| Formula | System | Theory | Remark | Equilibrium length of the product's new Si-Cl bond [angstrom] | Equilibrium length of the product's new O-H bond [angstrom] |
|---|---|---|---|---|---|
| amorphous SiO2 with 1.4 free OH per nm² | etch step (*O)2SiF2 + HCl(g) → (*O)SiClF2 + *OH (HCl breaking the Si-O back bond; once the site has reacted with 1 HF), at the Si that starts bonded to F at 1.58, F at 1.58, O at 1.59 and O at 1.60 Å, whose 1.60 Å bond breaks, 1.45 nm² cell | r2SCAN+rVV10 | one patch of a glass that a learned potential made; one site of one small amorphous model; the surface is metastable, as it has a lower form | 2.02 | 0.96 |